Simulation summary

Q: What does MACE-MPA-0 (machine-learned potential) give for a neutral S-on-Bi antisite defect in SrBiBS$_4$ (P$\bar{1}$, no. 2) (supercell size: 28 atoms, reference: pure elements)?
A: The energy of formation is 1.74 eV.

Task: estimate the r2SCAN result for a neutral In-on-Pd antisite in CaPd2In7 (I4/mmm) (30-atom cell, from the pure elements).
Answer: energy of formation 1.74 eV

Q: What does LAK give for the neutral O self-interstitial in LiAlPb$_2$O$_6$ (R3, no. 146) (supercell size: 40 atoms, reference: pure elements) (remark: doubtful: it includes the strain energy of another functional's geometry)?
A: The energy of formation is 1.79 eV.

Q: What does mBEEF give for neutral interstitial H in W$_2$SeTe$_3$ (P$\bar{3}$m1, no. 164) (supercell size: 48 atoms, reference: pure elements) (remark: doubtful: it includes the strain energy of another functional's geometry)?
A: The energy of formation is 1.00 eV.

Task: estimate the PET-OMAD-S (machine-learned potential) result for neutral interstitial N in BaAu$_{11}$Zn (P$\bar{1}$, no. 2) (supercell size: 26 atoms, reference: pure elements).
Answer: energy of formation 2.21 eV

Task: estimate the r2SCAN result for the neutral Bi self-interstitial in Pd$_8$In$_2$Bi (P4/mmm, no. 123) (supercell size: 33 atoms, reference: pure elements).
Answer: energy of formation 1.58 eV

Q: What does PBEsol give for the neutral F self-interstitial in Cs$_2$IrF$_6$ (caesium hexafluoroiridate(IV)) (Fm$\bar{3}$m, no. 225) (supercell size: 36 atoms, reference: pure elements)?
A: The energy of formation is -0.10 eV.

Task: estimate the mBEEF result for a neutral Ti vacancy (site 1 of 4) in Ti$_8$CN$_3$ (P$\bar{4}$m2, no. 115) (supercell size: 24 atoms, reference: pure elements) (remark: doubtful: it includes the strain energy of another functional's geometry).
Answer: energy of formation 3.66 eV

Q: What does TM give for a neutral H interstitial in IrZnGa4 (I4/mcm) (24-atom cell, from the pure elements) (remark: doubtful: it includes the strain energy of another functional's geometry)?
A: The energy of formation is 0.21 eV.

Q: What does PET-OMat-S (machine-learned potential) give for a neutral Rh vacancy (site 2 of 4) in Ir$_3$Rh$_5$ (Pmm2, no. 25) (32-site supercell, μ_Rh at the Rh-rich limit)?
A: The energy of formation is 1.77 eV.

Task: estimate the r²SCAN+rVV10 result for a neutral Ta-on-Pt antisite defect (next to 3 S and 3 Se) in TaPt$_2$S$_2$Se$_4$ (P3m1, no. 156) (supercell size: 36 atoms, reference: pure elements) (remark: doubtful: it includes the strain energy of another functional's geometry).
Answer: energy of formation -0.96 eV

Q: What does r2SCAN give for a neutral Ca-on-Sn antisite in Ca2Pd4InSn (P-3m1) (32-atom cell, from the pure elements)?
A: The energy of formation is 0.71 eV.

Task: estimate the MACE-MPA-0 (machine-learned potential) result for a neutral Ga-on-As antisite (next to 4 Al and 2 Ga) in GaAl6P3As4 (P-1) (28-atom cell, from the pure elements).
Answer: energy of formation 0.53 eV

Q: What does PBEsol give for a neutral In vacancy in InGa$_3$As$_2$Sb$_2$ (C2, no. 5) (supercell size: 32 atoms, reference: pure elements)?
A: The energy of formation is 2.34 eV.

Task: estimate the r2SCAN result for a neutral Se vacancy (site 1 of 2) in La8GeSe4S3 (R-3m) (32-atom cell, from the pure elements).
Answer: energy of formation 4.68 eV

Q: What does MS0 give for a neutral Cd vacancy (site 1 of 4) in Cd$_5$Hg$_3$Te$_8$ (P$\bar{4}$, no. 81) (supercell size: 32 atoms, reference: pure elements) (remark: doubtful: it includes the strain energy of another functional's geometry)?
A: The energy of formation is 2.50 eV.